| compound | space group | system | theory | remark | result |
|---|---|---|---|---|---|
| Mo2Ag2Cu | I4mm | +0.8% uniaxial strain along [001] | EAM (force field) | doubtful: it relaxed to a cell whose proportions differ from the given one's by over 8% | energy relative to the unstrained cell 0.191 meV/atom; uniaxial stress, positive in tension 0.450 GPa |
| In4Ga2P5As | P3m1, #156 | - | r2SCAN | - | energy of formation -0.4 eV per atom |
| Ca2Cu2AsSb | Amm2 | - | HSE06 | - | volume 22 Å³ per atom |
| WAu2Ag | P4/mmm, #123 | - | PET-MAD-S 1.6 (machine-learned potential) | - | shear modulus (Hill average) 40.68 GPa; Young's modulus (Hill average) 111.4 GPa; elastic constant C11 214.7 GPa; elastic constant C12 91.09 GPa; elastic constant C13 122.1 GPa; elastic constant C33 180.5 GPa |
| TiMo3S6Te2 | P3m1, #156 | - | rVV10 | - | lowest optical phonon at the zone centre (negative if imaginary) 15.96 cm⁻¹ |
| GaPV2O8 | C2/m | - | r2SCAN | - | density 4.202 g/cm³; mean distance to the nearest neighbour 1.711 Å; lattice constant a 8.294 Å; lattice constant b 5.465 Å; lattice constant c 5.766 Å; β of the conventional cell 91.50 ° |
| Tl2H2I3Br | Fmm2, #42 | biaxial ε∥ = -0.5%, (001) plane | r2SCAN | - | lowest optical phonon at the zone centre (negative if imaginary) 19.68 cm⁻¹ |
| SrZn2CdGa | I4mm, #107 | - | PET-MAD-S 1.6 (machine-learned potential) | without LO-TO splitting | top optical phonon 180 cm⁻¹ |
| Li2NaAuO | P4/mmm, #123 | - | SevenNet-l3i5+D3(BJ) (machine-learned potential) | - | volume 14 Å³ per atom |
| Ag2InGaSeTe3 | P1, #1 | at 6 gigapascals | r2SCAN | - | lattice constant a 6.033 Å; lattice constant b 6.317 Å; lattice constant c 7.023 Å; density 6.670 g/cm³; mean distance to the nearest neighbour 2.530 Å |
| In3Ga2Al2P7 | R3m, #160 | - | HSE06 | - | calculated band gap 1.9 eV |
| CaMgZn2Ga | I-4m2, #119 | - | HSE06 | - | volume 21 Å³ per atom |